Calculated properties

Q: What does PBEsol give for CsSr2BiO5 [Immm]?
A: The average electron effective mass is 0.53 m_0.

Task: estimate the TASK result for LaY3Ge2Mo2O16 [C2] (remark: doubtful).
Answer: average electron effective mass 2.62 m_0

Task: estimate the PBEsol result for BaNiO2 [Cmcm] (+2.4% biaxial strain in the (100) plane, other dimensions held) (remark: doubtful).
Answer: average electron effective mass 1.36 m_0

Task: estimate the GLLB-SC result for ReO3-type tungsten trioxide (under an applied pressure of 20 GPa) (remark: doubtful).
Answer: average electron effective mass 0.34 m_0
Measurements on WO3 (P21/c) at ambient pressure find an electron mass of 0.9 m_e (298 K, approximate value).

Q: What does HISS give for C10H12P2O8S2 [P-1] (remark: doubtful)?
A: The average electron effective mass is 2.41 m_0.

Q: What does r2SCAN+D3(BJ) give for SnH3Cl [Cmc21]?
A: The average electron effective mass is 0.49 m_0.

Q: What does rVV10 give for GeCl3F3Si [C2/m] (under an applied pressure of 3 GPa)?
A: The average electron effective mass is 0.75 m_0.

Task: estimate the vdW-DF-C09 result for TiRuAl2 [F-43m].
Answer: average electron effective mass 0.44 m_0